At the MS-PBEl level, PtRh2Ga (space group Cmmm) (remark: doubtful: it includes the strain energy of another functional's geometry) shows a formation energy per atom of -0.4 eV/atom.
At the PET-MAD-S 1.6 (machine-learned potential) level, TaW3GeSi7 (space group P4mm) shows a bulk modulus B0 of 189 GPa.
At the PET-OMat-S (machine-learned potential) level, La3AuGa2 (space group P4/mmm) (-2.25% biaxial strain in the (001) plane) shows an elastic strain energy of 5.051 meV atom⁻¹ and a mean in-plane stress σ∥ (positive = tensile) of -1.346 GPa.
At the GGA-PBEsol level, NiPtCoMn (space group P-1) shows a magnetic moment per atom of 1.1 μ_B/atom.